First-principles data

orthorhombic TaNb2Co2Mo in Cmmm, on the lattice of TaNb2W2Mo by HSE06 (remark: without LO-TO splitting) → highest zone-center phonon frequency 222 cm⁻¹
hexagonal RbScO2 in P6_3/mmc, +2% uniaxial strain along [1-100] by HSE06 (remark: without LO-TO splitting) → highest zone-center phonon frequency 603 cm⁻¹